Computed values

compound & space group & case & functional & remark & result \\
\hline
B1 cadmium sulphide & - & O in an interstitial position (O_i) & DFT (r2SCAN) & - & O–host binding energy for a single guest atom 0.61 eV; effective volume of one added oxygen atom 13.1 Å3; change in total magnetic moment of the cell on adding one O atom 0.00 μ_B \\
Ni5Ge2 & P6_3cm & O in an interstitial position (O_i) & DFT (r2SCAN) & - & O–host binding energy for a single guest atom 0.10 eV; effective volume of one added oxygen atom 11.3 Å3; change in total magnetic moment of the cell on adding one O atom 0.00 μ_B \\
WC-type vanadium mononitride & P-6m2 & O in an interstitial position (O_i) & DFT (PBEsol) & - & O–host binding energy for a single guest atom -2.24 eV; effective volume of one added oxygen atom 10.2 Å3; change in total magnetic moment of the cell on adding one O atom 0.00 μ_B \\
Ni5Ge3 & C2/c & O in an interstitial position (O_i) & DFT (r2SCAN) & - & O–host binding energy for a single guest atom 0.34 eV; effective volume of one added oxygen atom 9.1 Å3; change in total magnetic moment of the cell on adding one O atom 0.00 μ_B \\
YSi3 & I4/mmm & O in an interstitial position (O_i) & revTPSS & - & O–host binding energy for a single guest atom 3.15 eV; effective volume of one added oxygen atom 11.4 Å3; change in total magnetic moment of the cell on adding one O atom 0.00 μ_B \\
Zr3C2N & P-3m1 & O in an interstitial position (O_i) & DFT (r2SCAN) & - & O–host binding energy for a single guest atom 0.68 eV; effective volume of one added oxygen atom 11.0 Å3; change in total magnetic moment of the cell on adding one O atom 0.00 μ_B \\
SrLaNi8B2 & P6/mmm & O in an interstitial position (O_i) & DFT (LDA) & - & O–host binding energy for a single guest atom 2.09 eV; effective volume of one added oxygen atom 8.0 Å3; change in total magnetic moment of the cell on adding one O atom 0.00 μ_B \\
Fe5Ga & Cmmm & O in an interstitial position (O_i) & DFT (r2SCAN) & - & O–host binding energy for a single guest atom 1.22 eV; effective volume of one added oxygen atom 10.8 Å3; change in total magnetic moment of the cell on adding one O atom 0.89 μ_B \\
Ti3N2 & R-3c & O in an interstitial position (O_i) & DFT (r2SCAN) & with one N atom pushed out of its site, with the framework broken & O–host binding energy for a single guest atom 4.74 eV \\
Co3Ni2 & R-3m & O in an interstitial position (O_i) & DFT (r2SCAN) & - & O–host binding energy for a single guest atom 0.14 eV; effective volume of one added oxygen atom 10.0 Å3; change in total magnetic moment of the cell on adding one O atom 0.75 μ_B \\
TaRu7 & P-6m2 & O in an interstitial position (O_i) & DFT (r2SCAN) & - & O–host binding energy for a single guest atom 0.30 eV; effective volume of one added oxygen atom 10.8 Å3; change in total magnetic moment of the cell on adding one O atom 0.00 μ_B \\
Ta6V7 & R-3m & interstitial O & DFT (r2SCAN) & - & O–host binding energy for a single guest atom 3.38 eV; effective volume of one added oxygen atom 8.1 Å3; change in total magnetic moment of the cell on adding one O atom 0.00 μ_B \\
hcp iron & - & O in an interstitial position (O_i) & DFT (r2SCAN) & - & O–host binding energy for a single guest atom 2.71 eV; effective volume of one added oxygen atom 10.9 Å3; change in total magnetic moment of the cell on adding one O atom 0.46 μ_B \\
A15 Nb3Si & Pm-3n & O in an interstitial position (O_i) & DFT (r2SCAN) & - & O–host binding energy for a single guest atom 2.60 eV; effective volume of one added oxygen atom 12.3 Å3; change in total magnetic moment of the cell on adding one O atom 0.00 μ_B \\
Hf2Te3 & R-3 & O in an interstitial position (O_i) & r2SCAN+rVV10 & - & O–host binding energy for a single guest atom 3.38 eV; effective volume of one added oxygen atom 15.0 Å3; change in total magnetic moment of the cell on adding one O atom 0.00 μ_B \\
ZrTi3Ge2 & I4mm & interstitial O & DFT (r2SCAN) & in a cell of 24 atoms & O–host binding energy for a single guest atom 4.72 eV; effective volume of one added oxygen atom 4.1 Å3 \\